compound, symmetry, case, functional, remark, spring constant for stretching between boron and the closest indium atom [eV/Å²], k_stretch(B–In) for the 2nd–4th closest In atoms to B [eV/Å²]
zinc-blende InP, F-43m, "B on P's site, neutral, 2 unpaired electrons", r2SCAN, "rough, as its electronic state depends on the k-points; sensitive to a small gap between the defect's levels", 7.7, 3.0